rhombohedral In$_2$O$_3$ | r²SCAN | net moment 0.00 μB/atom
MnSi$_2$Bi (Cmcm) | r2SCAN+rVV10 | net moment 0.00 μB/atom
AuSnF$_3$ (P2$_1$) | r2SCAN+rVV10 | net moment 0.00 μB/atom
Sc2HfS5 (C2/m) | r2SCAN+rVV10 | net moment 0.00 μB/atom
Zr$_7$B$_8$N$_3$ (P$\bar{3}$m1) | r²SCAN | net moment 0.00 μB/atom
LiHg$_6$Os$_7$O$_{24}$ (P$\bar{1}$) | r2SCAN+rVV10 (remark: the magnetic order is undecided) | net moment 0.03 μB/atom
FeGaAlRhO$_6$ (P3m1) | HSE06 | net moment 0.00 μB/atom
Mo$_7$B$_2$ (P4/mbm) | r²SCAN | net moment 0.00 μB/atom
ZnScO$_2$ (R3m) | r²SCAN | net moment 0.00 μB/atom
Ni$_2$Mo$_3$O$_8$ (P6$_3$mc) | r²SCAN | net moment 0.31 μB/atom
Mg$_6$Ti$_8$N$_7$ (P$\bar{3}$m1) | r²SCAN | net moment 0.00 μB/atom
HfTiSbSe$_6$ (P2/m) | r2SCAN+rVV10 | net moment 0.00 μB/atom
CaCdSe2 (Pmn21) | r²SCAN | net moment 0.00 μB/atom
TiW$_2$Ni (Pmm2) | r²SCAN (remark: the magnetic order is undecided) | net moment 0.00 μB/atom
Li$_3$Ni$_2$As$_2$Cl (I4/mmm) | r²SCAN | net moment 0.00 μB/atom
Cr2Ge (P4/nmm) | r²SCAN | net moment 0.00 μB/atom